DFT results

| compound | symmetry | functional | result |
|---|---|---|---|
| Br2I4Li2Th | C2/m | PET-MAD-S 1.6 (machine-learned potential) | formation energy -1.68 eV per atom |
| Cu4Ni2PtRh | Fmm2 | PET-OMat-S (machine-learned potential) | mean atomic volume 12.4 Å^3/atom |